Computed values

compound  space group  functional  result
HfGeO4  I41/amd  r2SCAN meta-GGA  calculated band gap 5.0 eV
TiGe  #123  OFR2  density of states within about 0.2 eV of the Fermi level 0.541 states/eV per atom
RbSnP  P3m1  WC  electron effective mass 0.13 electron masses
Ti2PdSb3  #115  HSE06 hybrid DFT  volume 20 Å³ per atom